compound; symmetry; case; method; remark; computed bandgap energy [eV]
La5SeP4; R-3m; -; DFT (PBEsol); -; 0.00
TiPt8; I4/mmm; -3% uniaxial strain along [110]; DFT (PBEsol); -; 0.00
CuSc2AlO5; P3m1; -; rev-vdW-DF2; doubtful: the gap is so narrow that the bands may be crossed or inverted; 0.13
C2H8BrNOGe; P-1; at 4.5 GPa; vdW-DF2; -; 3.18